First-principles data

pristine W(110), tris(cyclopentadienyl)lanthanum adsorbed, 1.13 nm² supercell / RPBE//r²SCAN+rVV10 (remark: not checked against measurements; crowded by its periodic images; the adsorbed molecule has a nearly broken bond) / molecular ΔE_ads (negative for binding): -0.53 eV
clean (100)-oriented TiN surface, bis(ethylcyclopentadienyl)ruthenium adsorbed on a full inhibitor layer of ethanol (bound by EtOH → C2H5O* + ½ H2; 6.7 per nm²), 1.78 nm² supercell / r²SCAN+rVV10 (remark: not checked against measurements) / molecular ΔE_ads (negative for binding): -0.62 eV
pristine Cu(111), bis(ethylcyclopentadienyl)ruthenium adsorbed on a full inhibitor layer of acetic acid (bound by AcOH → C2H3O2* + ½ H2; 6.7 per nm²), 1.48 nm² supercell / r²SCAN+rVV10 (remark: not checked against measurements) / molecular ΔE_ads (negative for binding): -0.52 eV
H/Si(110) (1 H on each first-layer Si), GeH4 adsorbed, 1.25 nm² supercell / r²SCAN+rVV10 (remark: not checked against measurements) / molecular ΔE_ads (negative for binding): -0.15 eV
α-cristobalite SiO2(101) with 4.9 Si-H per nm², MoOCl4 adsorbed, 1.63 nm² cell / optB88-vdW//r²SCAN+rVV10 (remark: not checked against measurements) / molecular ΔE_ads (negative for binding): -0.63 eV
amorphous Si3N4 with 4.3 NH2 and 4.3 NH per nm², bis(acetylacetonato)dioxomolybdenum adsorbed on a full inhibitor layer of acetylacetone (enol) (bound by Hacac + NH2* → C5H7O2* + NH3; 3.4 per nm²), 1.16 nm² cell / HSE06-D3(BJ)//r²SCAN+rVV10 (remark: not checked against measurements; crowded by its periodic images; one patch of a glass that a learned potential made; the slab has a lower form) / molecular ΔE_ads (negative for binding): -1.10 eV
bare Ru(0001), TiCl4 adsorbed on a full inhibitor layer of acetic acid (bound by AcOH → C2H3O2* + ½ H2; 7.6 per nm²), 1.57 nm² cell / optB88-vdW//r²SCAN+rVV10 (remark: not checked against measurements; the adsorbed precursor is ionized, so this holds only at about one per cell) / molecular ΔE_ads (negative for binding): -0.79 eV
pristine Mo(110), Mo(CO)6 adsorbed on a full inhibitor layer of ethanethiol (bound by EtSH → C2H5S* + ½ H2; 5.9 per nm²), 1.54 nm² supercell / rev-vdW-DF2//r²SCAN+rVV10 (remark: not checked against measurements) / molecular ΔE_ads (negative for binding): -0.38 eV
pristine Pt(111), MoO2Cl2 adsorbed on a full inhibitor layer of ethanol (bound by EtOH → C2H5O* + ½ H2; 4.2 per nm²), less one molecule per cell,, 1.67 nm² supercell / rev-vdW-DF2//r²SCAN+rVV10 (remark: not checked against measurements) / molecular ΔE_ads (negative for binding): -0.76 eV
amorphous Al2O3 with 7.2 OH per nm², MoOF4 adsorbed on a full inhibitor layer of aniline (bound by aniline + OH* → C6H6N* + H2O; 4.5 per nm²), 1.11 nm² cell / r²SCAN+rVV10 (remark: not checked against measurements; one patch of a glass that a learned potential made; the slab has a lower form) / molecular ΔE_ads (negative for binding): -0.47 eV
a-WO₃ surface (4.1 OH nm⁻²) representing the native oxide of tungsten, MoO2Cl2 adsorbed on a full inhibitor layer of (dimethylamino)trimethylsilane (bound by SiMe3(NMe2) + H* → SiC3H9* + C2H7N; 2.7 per nm²), 1.46 nm² supercell / r²SCAN+rVV10 (remark: not checked against measurements; one patch of a glass that a learned potential made) / molecular ΔE_ads (negative for binding): -0.43 eV
bare C54-phase TiSi₂(001), butylphosphonic acid adsorbed, 1.57 nm² supercell / rev-vdW-DF2//r²SCAN+rVV10 (remark: not checked against measurements; the slab has a lower form) / molecular ΔE_ads (negative for binding): -2.37 eV